Within DFT (r2SCAN), Al2Au2Sc (P4/nmm) is found to have an absorption cross section per unit volume of a small sphere in water from 400 to 700 nm of 16 μm²/μm³ and an absorption cross section per unit volume of a small sphere in water from 700 to 1350 nm of 6.9 μm²/μm³. Within DFT (r2SCAN), La2Pt6ZnB (R-3m) is found to have an absorption cross section per unit volume of a small sphere in water from 400 to 700 nm of 14 μm²/μm³ and an absorption cross section per unit volume of a small sphere in water from 700 to 1350 nm of 4.2 μm²/μm³.